First-principles data

| Formula | Symmetry | Functional | Result |
|---|---|---|---|
| Li4Y3Ge4 | Immm | GGA-PBEsol | formation energy -0.7 eV per atom |
| In2K3Br5 | I4/mmm | HSE | calculated band gap 2.4 eV |